First-principles data

Q: What does rSCAN give for the (110) surface of InN (F-43m) (14.3 Å film) (remark: doubtful: it includes the strain energy of another functional's geometry)?
A: The surface energy is 1.49 J/m².